DFT results

Q: What does HSE06 on r2SCAN geometries give for Re-substituted InGaZnO4 (R3m, 11.1% of the Zn sublattice, 1.4×10²¹ cm⁻³) (structure with Ga and Zn occupying different layers, periodically repeated neutral dopant, undoped r2SCAN lattice parameters, site symmetry 1, scalar-relativistic) (remark: not checked against measurements; another form is close in energy, and other methods may prefer it)?
A: The calculated mean energy of the third-lowest majority-spin Re d level in the gap (above the valence band edge) is 2.39 eV, the calculated bottom of the third-lowest majority-spin Re d level in the gap (above the valence band edge) is 2.31 eV, the calculated top of the third-lowest majority-spin Re d level in the gap (above the valence band edge) is 2.45 eV, the filling of the third-lowest majority-spin Re d level in the gap is 100 % and the share on Re of the third-lowest majority-spin Re d level in the gap is 62 %.